First-principles data

DFT-r2SCAN predicts that Sc4CuAg3 in P4/mmm has a spectral width of the hyperbolic regime of 0.00 eV and a mean imaginary part of the interband dielectric function from 800 to 2500 nm of 18.

DFT-r2SCAN predicts that CaAl2O(BO3)2 in R32 has an Al 3p PDOS per atom integrated over occupied states of 0.7, a band center ε_3p − E_VBM of occupied Al states of -3.34 eV, a B 2p PDOS per atom integrated over occupied states of 1.0, a band center ε_2p − E_VBM of occupied B states of -4.59 eV, an O 2p PDOS per atom integrated over occupied states of 5.1 and a band center ε_2p − E_VBM of occupied O states of -2.67 eV.

DFT-r2SCAN predicts that Al3Pd2 in I4/mmm has an unscreened Drude plasma energy of 6.10 eV, a minimum unscreened ħω_p over polarizations of 5.11 eV, a lowest plasmon energy ħω_pl of 18.43 eV, a solar energy absorption of an opaque layer of 38 %, a visible light transmission (VLT) through a 10 nm film of 23 % and a spectral width of the hyperbolic regime of 0.00 eV.

r2SCAN+U gives PuCeNa2Br8 in P2/m a convex hull distance ΔE_hull of 29 meV atom⁻¹ and a density of 4.28 g/cm³.